{"formula": "ordered ZrGa₀.₇₅Al₀.₂₅", "sg": "Pmm2", "xc": "HSE06", "energy of formation [eV per atom]": -0.67}
{"formula": "Ti2PtSe6", "sg": "C2/m", "xc": "HSE06+D3(BJ)", "volume [Å³ per atom]": 20.9}
{"formula": "Ba₂MgS₃ (barium magnesium sulfide)", "sg": "P3̄m1", "xc": "r2SCAN", "elastic Debye temperature [K]": 250.3}
{"formula": "Be₃Mg₂SSe₄", "sg": "R3m", "xc": "evGW@r2SCAN", "calculated smallest direct gap [eV]": 4.655}
{"formula": "Sr2RhFeGe2", "sg": "P-4m2", "case": "on the lattice of Sr2RhFeSi2", "xc": "PBEsol+DMFT", "largest lasting moment of a d shell in the paramagnet [μB]": 0.872, "largest instantaneous moment of a d shell [μB]": 1.936, "mass enhancement of the quasiparticles": 1.478}
{"formula": "yttrium monoselenide (YSe)", "sg": "F4̄3m", "xc": "r2SCAN", "calculated band gap [eV]": 0.00, "experiment": "YSe (Fm-3m): band gap = 0 eV (a metal, no gap)"}
{"formula": "HfVSb (hafnium vanadium antimonide)", "sg": "I4/mmm", "xc": "r2SCAN", "volume [Å³ per atom]": 19.2}
{"formula": "MnPd₄Pt intermetallic", "sg": "C2/m", "case": "under biaxial strain of +2% in the (001) plane", "xc": "HSE06", "net moment [μB per atom]": 0.14}
{"formula": "Cu₂MnHfS₄ (copper manganese hafnium sulfide)", "sg": "I4̄2m", "case": "under biaxial strain of +1% in the (010) plane", "xc": "PBEsol", "largest spin moment on one atom [μB]": 3.957, "energy relative to the unstrained cell [meV/atom]": 1.226, "mean in-plane stress, positive in tension [GPa]": 1.023}
{"formula": "Y6FeAs2", "sg": "P-62m", "xc": "LDA", "volume [Å³ per atom]": 22.7}
{"formula": "TiRuNiSi₃ (titanium ruthenium nickel silicide)", "sg": "Pm", "xc": "HSE06", "density of states within about 0.4 eV of the Fermi level [states/eV per atom]": 0.316}
{"formula": "Cu8InSn2", "sg": "C2/m", "xc": "PBEsol", "density of states within about 0.4 eV of the Fermi level [states/eV per atom]": 0.297}